Relaxed structures from a DFT study of the reaction Ti(N(CH3)2)3(Cp)* → Ti(CH3NCH2)(N(CH3)2)2(Cp)* + H* on Si-terminated C54-TiSi2(111) precovered with 4.4 I per nm²

They can include metastable forms and reference structures, such as a clean host or a free molecule. Learned potentials proposed many of the starting structures, and made any amorphous part.

A slab (I8Si64Ti32), relaxed in rev-vdW-DF2 with the first 40 atoms held:
104
Lattice="13.9682 0 0 -5.9337 13.0041 0 0 0 30" pbc="T T F"
Si 10.981 0.555 6
Si 1.509 2.181 6
Si 6.006 3.806 6
Si 10.502 5.432 6
Si 1.03 7.057 6
Si 5.526 8.683 6
Si -3.946 10.308 6
Si 0.551 11.934 6
Si 8.08 1.548 6.934
Si -1.392 3.174 6.934
Si 3.104 4.799 6.934
Si 7.601 6.425 6.934
Si -1.871 8.05 6.934
Si 2.625 9.676 6.934
Si 7.122 11.301 6.934
Si -2.35 12.927 6.934
Ti 13.449 0.798 7.256
Ti 3.977 2.423 7.256
Ti 8.473 4.049 7.256
Ti -0.999 5.674 7.256
Ti 3.498 7.3 7.256
Ti 7.994 8.925 7.256
Ti -1.478 10.551 7.256
Ti 3.019 12.176 7.256
Ti 6.051 0.165 8.19
Ti 10.548 1.791 8.19
Ti 1.076 3.416 8.19
Ti 5.572 5.042 8.19
Ti 10.068 6.667 8.19
Ti 0.597 8.293 8.19
Ti 5.093 9.918 8.19
Ti -4.379 11.544 8.19
Si 1.948 1.04 8.512
Si 6.445 2.666 8.512
Si 10.941 4.291 8.512
Si 1.469 5.917 8.512
Si 5.965 7.542 8.512
Si -3.506 9.168 8.512
Si 0.99 10.793 8.512
Si 5.486 12.419 8.512
Si 8.489 0.467 9.446
Si 12.99 2.109 9.441
Si 3.496 3.73 9.427
Si 7.995 5.346 9.442
Si -1.478 6.973 9.444
Si 3.02 8.598 9.443
Si -1.958 11.848 9.448
Si 7.517 10.227 9.455
Si 4.322 1.325 9.738
Si 8.828 2.934 9.742
Si -0.642 4.564 9.739
Si 3.853 6.188 9.736
Si 8.351 7.811 9.735
Si -1.119 9.437 9.729
Si 3.376 11.064 9.731
Si 7.861 12.702 9.732
Si 10.909 0.663 10.519
Si 1.431 2.274 10.516
Si 5.93 3.924 10.521
Si 10.427 5.556 10.518
Si 0.957 7.178 10.522
Si 5.447 8.809 10.516
Si -4.03 10.414 10.495
Si 0.475 12.043 10.507
Ti 6.792 1.517 11.127
Ti 11.283 3.151 11.124
Ti 1.817 4.765 11.133
Ti 6.309 6.407 11.124
Ti -3.16 8.035 11.131
Ti 1.341 9.661 11.13
Ti 5.836 11.28 11.133
Ti -3.621 12.877 11.145
Ti 13.376 0.898 11.977
Ti 3.919 2.489 12.004
Ti 8.416 4.146 11.99
Ti -1.058 5.772 11.987
Ti 3.454 7.383 11.993
Ti 7.963 9.022 11.979
Ti -1.499 10.63 11.972
Ti 2.968 12.271 11.963
Si 9.175 1.796 12.2
Si -0.301 3.428 12.204
Si 4.271 5.023 12.199
Si 8.762 6.663 12.185
Si -0.693 8.277 12.188
Si 3.797 9.918 12.204
Si 4.734 0.144 12.302
Si 8.243 11.558 12.309
Si 11.062 0.47 12.871
Si 1.573 2.135 12.868
Si 6.085 3.608 12.887
Si 10.579 5.231 12.884
Si 1.12 6.837 12.889
Si 5.626 8.494 12.879
Si -3.842 10.185 12.856
Si 0.66 11.733 12.878
I 4.239 1.355 14.784
I 7.882 12.839 14.782
I 7.73 3.864 14.933
I -1.763 5.415 14.94
I 2.764 7.008 14.937
I 7.307 8.572 14.911
I -2.128 10.125 14.895
I 2.286 11.893 14.944
